Q: What does DFT-HSE06 give for Mg2HfSn3I14 (P1)?
A: The theoretical min. direct gap is 2.33 eV and the theoretical density is 4.34 g cm⁻³.

Task: estimate the DFT-r2SCAN result for Zr₂CuBi₃ (P-4m2, No. 115).
Answer: B_0 85 GPa

Q: What does a fit to the RPA's screening (on r2SCAN's bands) give for La₃Bi₅O₈I₈ (Cmm2, No. 35)?
A: The screening wave vector is 1.24 Å⁻¹.

Task: estimate the DFT-PBEsol result for CsHf₆Zr₃N₁₂ (P31m, No. 157).
Answer: mean atomic volume 16 Å³/atom

Q: What does r2SCAN+rVV10 give for Cs₂Lu₄MgTe₈ (Pmma, No. 51)?
A: The mean atomic volume is 34 Å³/atom.

Task: estimate the DFT-HSE06 result for Na2Mo3S4 (P-1).
Answer: theoretical min. direct gap 2.22 eV and theoretical E_g (with SOC) 2.07 eV

Task: estimate the DFT-r2SCAN result for ZrAs2 (Pnma).
Answer: net magnetization 0.0 μB/atom

Task: estimate the band alignment (HSE06, as a correction to r2SCAN) result for the CaGaTaO₅ (001) surface (C2/c, No. 15) (against: SiC) (remark: about 0.3 eV more on a face of like energy).
Answer: minimum band offset relative to cubic SiC at the most stable surface (HSE06) 1.15 eV

Task: estimate the DFT-r2SCAN result for the (011) surface of KY2CuS4 (Cmcm).
Answer: surface formation energy 0.7 J m-2

Q: What does DFT-HSE06 give for Ca5V3O13 (P1)?
A: The theoretical min. direct gap is 3.60 eV.

Task: estimate the r2SCAN+rVV10 result for WCoB (Pnma, No. 62).
Answer: theoretical density 14.00 g cm⁻³, formation energy ΔE_cp relative to the most competing phases -20 meV atom⁻¹, atomisation energy per atom 6.95 eV per atom and electronic DOS g(E_F) 0.20 per eV per atom
In experiments on it, the density is 13.69 g/cm³.

Q: What does DFT-r2SCAN give for alpha-chromium sesquioxide?
A: The largest atomic magnetic moment is 2.35 μ_B, the magnetization is 0.00 T and the energy gain of the FM state over the most stable alternative spin configuration is -72 meV per magnetic atom.
When it is measured, the ordered moment is 2.76 μB (corundum, for Cr).

Task: estimate the r2SCAN+rVV10 result for Ba₂BeSiO₂N₂ (C2, No. 5).
Answer: B_0 106 GPa

Q: What does G0W0 with spin-orbit coupling give for KNb₂Cl₉ (P6₃/mmc, No. 194)?
A: The theoretical E_gap is 2.1 eV.

Q: What does r2SCAN+rVV10 give for wurtzite germanium carbide?
A: The shear modulus is 164 GPa and the Young's modulus of elasticity is 384 GPa.

Q: What does r2SCAN+rVV10 give for Ge₂S₃F (R3, No. 146)?
A: The shear modulus is 12 GPa and the Young's modulus of elasticity is 32 GPa.

Q: What does DFT-r2SCAN give for Pd₁₃Ge₂ (P-1, No. 2)?
A: The Wulff shape elongation is 1.02, the flatness of the Wulff construction is 1.01, the Wulff area fraction of the main facet family is 15 %, the area-averaged γ of the equilibrium crystal shape (ECS) is 1.45 J m-2, the formation energy ΔE_f for a 5 nm crystallite is -0.044 eV per atom and the sphericity of the equilibrium crystal shape is 0.94.

Q: What does DFT-r2SCAN give for the (112) surface of Ta6Ni16Ge3As4 (I4/mmm) (no spin)?
A: The surface formation energy is 1.9 J m-2.

Task: estimate the DFT-r2SCAN result for the HgCd₃Nb₄O₁₄ (110) surface (C2, No. 5).
Answer: surface formation energy 1.0 J m-2

Q: What does the study of a defect (r2SCAN, against HSE06's band edges) give for a Cu interstitial defect in α-quartz silicon(IV) oxide (P3₁21, No. 152)?
A: The mid-gap defect formation energy in the most favourable chemical-potential limit is 2.28 eV and the Cu_i formation energy (E_F at midgap, elemental Cu reference) is 2.28 eV.

Q: What does DFT-r2SCAN give for TiV₂Tc₂Co (P4₂/mmc, No. 131)?
A: The mean atomic volume is 14 Å³/atom.

Q: What does DFT-r2SCAN give for Hf₂CSb₂ (P-3m1, No. 164)?
A: The E_f is -0.7 eV per atom.

Task: estimate the r2SCAN+U result for Zr₂MoO₆ (P-1, No. 2).
Answer: theoretical density 6.08 g cm⁻³ and formation energy ΔE_cp relative to the most competing phases 74 meV atom⁻¹

Task: estimate the DD-RSH-CAM with spin-orbit coupling result for RbCdAs (P4/nmm, No. 129).
Answer: theoretical E_gap 0.9 eV